Calculated properties

crystal, symmetry, system, theory, remark, result
Ni-Al compound NiAl, Pm-3m, "random vacancies on the Ni sublattice, c = 2.8/100 per lattice site, or 6% relative to Ni sites only", PBEsol, -, "rms displacement u_rms of atoms from their lattice sites 0.04 Å; largest principal strain against the perfect crystal at equal volume (in any cell, uncertain by up to 2 points) 0.3 %"
cobalt silicide (CoSi2), Fm-3m, "randomly located hydrogen interstitial defects (H_i), 12.1 defects per 100 lattice sites", PBEsol, not fully relaxed, "rms displacement u_rms of atoms from their lattice sites 0.11 Å; largest principal strain against the perfect crystal at equal volume (in any cell, uncertain by up to 2 points) 1.3 %; average number of silicon atoms coordinating an interstitial 3.9; average number of cobalt atoms coordinating an interstitial 1"
Al-Ti compound Al3Ti, I4/mmm, "chemical (antisite) disorder, D0₂₂ long-range order S = 0.50, where S = 1 is the ordered compound and S = 0 the random solid solution", PBEsol, "a cell changed shape, which a film might not allow", "rms displacement u_rms of atoms from their lattice sites 0.08 Å; largest principal strain against the perfect crystal at equal volume (in any cell, uncertain by up to 2 points) 5.5 %"
Al-Lu compound Al2Lu, Fd-3m, "randomly distributed substitutional Lu on Al sites, c = 5.9/100 per lattice site, or 9% relative to Al sites only", PBEsol, -, "rms displacement u_rms of atoms from their lattice sites 0.09 Å; largest principal strain against the perfect crystal at equal volume (in any cell, uncertain by up to 2 points) 0.4 %"
Al, Fm-3m, "randomly placed interstitial O atoms, 12.0 per 100 lattice sites", PBEsol, -, "rms displacement u_rms of atoms from their lattice sites 0.12 Å; largest principal strain against the perfect crystal at equal volume (in any cell, uncertain by up to 2 points) 0.4 %; average number of aluminum atoms coordinating an interstitial 4"
Mo3Al, Pm-3n, "antisite disorder, long-range order parameter 0.50, where 1 is ordered and 0 random", PBEsol, -, "rms displacement u_rms of atoms from their lattice sites 0.05 Å; largest principal strain against the perfect crystal at equal volume (in any cell, uncertain by up to 2 points) 0.3 %"
Pd-Al compound PdAl, P2_13, "random vacancies on the Al sublattice, c = 6.2/100 per lattice site, or 12% relative to Al sites only", PBEsol, -, "rms displacement u_rms of atoms from their lattice sites 0.05 Å; largest principal strain against the perfect crystal at equal volume (in any cell, uncertain by up to 2 points) 0.3 %"
palladium silicide (PdSi), Pnma, "random vacancies on the Pd sublattice, c = 6.2/100 per lattice site, or 12% relative to Pd sites only", PBEsol, "a cell changed shape, which a film might not allow", "rms displacement u_rms of atoms from their lattice sites 0.14 Å; largest principal strain against the perfect crystal at equal volume (in any cell, uncertain by up to 2 points) 3.3 %"
Ti, P63/mmc, "randomly placed Si atoms on Ti sites, 12.0 per 100 lattice sites", PBEsol, -, "rms displacement u_rms of atoms from their lattice sites 0.17 Å; largest principal strain against the perfect crystal at equal volume (in any cell, uncertain by up to 2 points) 1.0 %"
Al3Sc, Pm-3m, "randomly placed interstitial H atoms, 2.9 per 100 lattice sites, begun on the site that a DFT search chose", PBEsol, the interstitials may not be on their most stable site, "rms displacement u_rms of atoms from their lattice sites 0.04 Å; largest principal strain against the perfect crystal at equal volume (in any cell, uncertain by up to 2 points) 0.2 %; average number of aluminum atoms coordinating an interstitial 2; average number of scandium atoms coordinating an interstitial 2"
Pd-Al compound Pd2Al3, P-3m1, "chemical (antisite) disorder, S_LRO = 0.75, versus 1 for the ordered crystal and 0 for random site occupancy", PBEsol, -, "rms displacement u_rms of atoms from their lattice sites 0.36 Å; largest principal strain against the perfect crystal at equal volume (in any cell, uncertain by up to 2 points) 0.6 %"
Cu, Fm-3m, "randomly located hydrogen interstitial defects (H_i), 2.9 defects per 100 lattice sites", PBEsol, -, "rms displacement u_rms of atoms from their lattice sites 0.02 Å; largest principal strain against the perfect crystal at equal volume (in any cell, uncertain by up to 2 points) 1.3 %; average number of copper atoms coordinating an interstitial 6"
W, Im-3m, "randomly located hydrogen interstitial defects (H_i), 3.0 defects per 100 lattice sites", PBEsol, -, "rms displacement u_rms of atoms from their lattice sites 0.03 Å; largest principal strain against the perfect crystal at equal volume (in any cell, uncertain by up to 2 points) 0.1 %; average number of tungsten atoms coordinating an interstitial 4"
NiSi, Pnma, "randomly placed interstitial C atoms, 12.0 per 100 lattice sites, begun on the site that a DFT search chose", PBEsol, "the interstitials may not be on their most stable site; a cell changed shape, which a film might not allow; not fully relaxed", "rms displacement u_rms of atoms from their lattice sites 0.29 Å; largest principal strain against the perfect crystal at equal volume (in any cell, uncertain by up to 2 points) 5.8 %; average number of silicon atoms coordinating an interstitial 2.8; average number of nickel atoms coordinating an interstitial 3"
OsSi, Pm-3m, "randomly placed Os vacancies, 6.1 per 100 lattice sites, or 12% of the Os sites", PBEsol, -, "rms displacement u_rms of atoms from their lattice sites 0.09 Å; largest principal strain against the perfect crystal at equal volume (in any cell, uncertain by up to 2 points) 0.4 %"
Ta, Im-3m, "randomly placed interstitial H atoms, 3.0 per 100 lattice sites", PBEsol, -, "rms displacement u_rms of atoms from their lattice sites 0.03 Å; largest principal strain against the perfect crystal at equal volume (in any cell, uncertain by up to 2 points) 0.3 %; average number of tantalum atoms coordinating an interstitial 4"
Ni-Al compound Ni5Al3, Cmmm, "random vacancies on the Ni sublattice, c = 6.2/100 per lattice site, or 10% relative to Ni sites only", PBEsol, "a cell changed shape, which a film might not allow", "rms displacement u_rms of atoms from their lattice sites 0.13 Å; largest principal strain against the perfect crystal at equal volume (in any cell, uncertain by up to 2 points) 6.0 %"
palladium silicide (Pd2Si), P-62m, "random vacancies on the Si sublattice, c = 12.2/100 per lattice site, or 37% relative to Si sites only", PBEsol, "part may come from the host's own distortion; the lattice partly rebuilt itself on relaxing; a cell changed shape, which a film might not allow", "rms displacement u_rms of atoms from their lattice sites 0.70 Å; largest principal strain against the perfect crystal at equal volume (in any cell, uncertain by up to 2 points) 11.1 %"
tantalum nitride (TaN), Fm-3m, "random vacancies on the Ta sublattice, c = 12.0/100 per lattice site, or 24% relative to Ta sites only", PBEsol, the perfect host distorts too; part may come from the host's own distortion, "rms displacement u_rms of atoms from their lattice sites 0.17 Å; largest principal strain against the perfect crystal at equal volume (in any cell, uncertain by up to 2 points) 1.0 %"
tungsten carbide (WC), P-6m2, "randomly distributed substitutional N on C sites, c = 2.9/100 per lattice site, or 6% relative to C sites only", PBEsol, -, "rms displacement u_rms of atoms from their lattice sites 0.00 Å; largest principal strain against the perfect crystal at equal volume (in any cell, uncertain by up to 2 points) 0.1 %"
titanium silicide (TiSi), Pnma, "randomly located oxygen interstitial defects (O_i), 6.2 defects per 100 lattice sites", PBEsol, -, "rms displacement u_rms of atoms from their lattice sites 0.10 Å; largest principal strain against the perfect crystal at equal volume (in any cell, uncertain by up to 2 points) 1.9 %; average number of silicon atoms coordinating an interstitial 1; average number of titanium atoms coordinating an interstitial 3"
Al-Ca compound Al2Ca, Fd-3m, "random vacancies on the Al sublattice, c = 5.9/100 per lattice site, or 9% relative to Al sites only", PBEsol, -, "rms displacement u_rms of atoms from their lattice sites 0.04 Å; largest principal strain against the perfect crystal at equal volume (in any cell, uncertain by up to 2 points) 0.2 %"
molybdenum silicide (MoSi2), I4/mmm, "random vacancies on the Mo sublattice, c = 3.2/100 per lattice site, or 10% relative to Mo sites only", PBEsol, -, "rms displacement u_rms of atoms from their lattice sites 0.06 Å; largest principal strain against the perfect crystal at equal volume (in any cell, uncertain by up to 2 points) 0.5 %"
Hf-Al compound HfAl, Cmcm, "random vacancies on the Al sublattice, c = 6.2/100 per lattice site, or 12% relative to Al sites only", PBEsol, -, "rms displacement u_rms of atoms from their lattice sites 0.11 Å; largest principal strain against the perfect crystal at equal volume (in any cell, uncertain by up to 2 points) 1.5 %"
TiN, Fm-3m, "randomly placed H atoms on N sites, 5.8 per 100 lattice sites, or 12% of the N sites", PBEsol, -, "rms displacement u_rms of atoms from their lattice sites 0.04 Å; largest principal strain against the perfect crystal at equal volume (in any cell, uncertain by up to 2 points) 0.1 %"
Ru-Al compound Ru2Al3, I4/mmm, "random vacancies on the Ru sublattice, c = 3.0/100 per lattice site, or 8% relative to Ru sites only", PBEsol, -, "rms displacement u_rms of atoms from their lattice sites 0.06 Å; largest principal strain against the perfect crystal at equal volume (in any cell, uncertain by up to 2 points) 0.9 %"
molybdenum nitride (Mo2N), I4_1/amd, "randomly distributed substitutional O on N sites, c = 6.2/100 per lattice site, or 19% relative to N sites only", PBEsol, "the perfect host distorts too; even the perfect host changes shape in PBEsol, so it may not keep this structure", "rms displacement u_rms of atoms from their lattice sites 0.10 Å; largest principal strain against the perfect crystal at equal volume (in any cell, uncertain by up to 2 points) 2.1 %"
hafnium silicide (HfSi), Pnma, "random vacancies on the Hf sublattice, c = 6.2/100 per lattice site, or 12% relative to Hf sites only", PBEsol, -, "rms displacement u_rms of atoms from their lattice sites 0.08 Å; largest principal strain against the perfect crystal at equal volume (in any cell, uncertain by up to 2 points) 1.8 %"
Y-Al compound YAl, Cmcm, "randomly distributed substitutional Y on Al sites, c = 6.2/100 per lattice site, or 12% relative to Al sites only", PBEsol, "even the perfect host changes shape in PBEsol, so it may not keep this structure; a cell changed shape, which a film might not allow", "rms displacement u_rms of atoms from their lattice sites 0.29 Å; largest principal strain against the perfect crystal at equal volume (in any cell, uncertain by up to 2 points) 13.1 %"
platinum silicide (PtSi), Pnma, "random vacancies on the Si sublattice, c = 6.0/100 per lattice site, or 12% relative to Si sites only", PBEsol, "the perfect host distorts too; part may come from the host's own distortion; a cell changed shape, which a film might not allow", "rms displacement u_rms of atoms from their lattice sites 0.13 Å; largest principal strain against the perfect crystal at equal volume (in any cell, uncertain by up to 2 points) 3.2 %"
RhAl, Pm-3m, "randomly placed interstitial O atoms, 11.8 per 100 lattice sites", PBEsol, not fully relaxed, "rms displacement u_rms of atoms from their lattice sites 0.24 Å; largest principal strain against the perfect crystal at equal volume (in any cell, uncertain by up to 2 points) 1.5 %; average number of aluminum atoms coordinating an interstitial 2.1; average number of rhodium atoms coordinating an interstitial 2"
tungsten silicide (WSi2), I4/mmm, "randomly located hydrogen interstitial defects (H_i), 5.8 defects per 100 lattice sites", PBEsol, -, "rms displacement u_rms of atoms from their lattice sites 0.06 Å; largest principal strain against the perfect crystal at equal volume (in any cell, uncertain by up to 2 points) 0.2 %; average number of silicon atoms coordinating an interstitial 2; average number of tungsten atoms coordinating an interstitial 2"